rev-vdW-DF2 gives P (space group Pm$\bar{3}$m) a reflectance at 589 nm of 74.85 %, a refractive index at 589 nm of 1.859, an extinction coefficient at 589 nm of 4.624, a refractive index at 193 nm of 1.950 and an extinction coefficient at 193 nm of 2.909. As measured, P (white, I-43m) has a refractive index of 2.144 (at 589 nm, 298 K).
BEEF-vdW gives VNi2Ge (space group P21/m) (remark: doubtful: it includes the strain energy of another functional's geometry) a formation energy of -0.2 eV/atom.
PBEsol0 gives C$_{11}$H$_{15}$AuCl$_{2}$N$_{2}$O$_{2}$ (space group P1) a computed smallest direct gap of 3.476 eV.
PBEsol+DMFT predicts that Hf3Co8Au (space group R3m) has a largest lasting moment of a d shell in the paramagnet of 0.505 μB, a largest instantaneous moment of a d shell of 1.514 μB and a mass enhancement of the quasiparticles of 1.677.
rev-vdW-DF2 gives platinum selenide (Pt$_{2}$Se$_{3}$) (space group R$\bar{3}$m) ((0001) in-plane biaxial strain of -2%) a computed band gap of 0.0 eV.
HSEsol predicts that As$_{2}$S$_{2}$Se (space group R$\bar{3}$m) has a mean electron effective mass of 0.18 m_e.
DFT-HSE06 gives Hf2 P1 Si1 Te2 (space group No. 115) (remark: doubtful: it includes the strain energy of another functional's geometry) a formation energy of -0.9 eV/atom.
DFT-PBEsol predicts that Li$_{4}$In$_{2}$Al$_{2}$Se$_{3}$S$_{5}$ (space group P1) ((100) in-plane biaxial strain of +1%) has a longest distance from Al to its first shell of neighbours of 2.405 Å and a strain normal to the (100) plane of -0.633 %.
DFT-PBEsol predicts that barium gold hafnium selenide (BaAu$_{2}$HfSe$_{4}$) (space group I222) has a density of 7.776 g/cm³, a mean distance to the nearest neighbour of 2.581 Å, a lattice constant a of 6.317 Å, a lattice constant b of 8.128 Å, a lattice constant c of 8.531 Å and a mean distance from the Au site to its 5 nearest neighbours of 2.780 Å.
DFT-r2SCAN gives HfZrTi$_{2}$Cu$_{4}$Si$_{8}$ (space group I4mm) a computed band gap of 0.0 eV.
AM05 gives Ta4Rh (space group I4/m) a computed band gap of 0.0 eV.
DFT-PBEsol predicts that lanthanum gold silicide (LaAuSi) (space group P6$_{3}$mc) has an elastic constant C33 of 96.88 GPa, an elastic constant C44 of 44.58 GPa, a Poisson's ratio (Hill average) of 0.303, a longitudinal speed of sound in a polycrystal of 4.128 km/s, a transverse speed of sound in a polycrystal of 2.196 km/s and an elastic Debye temperature of 258.4 K.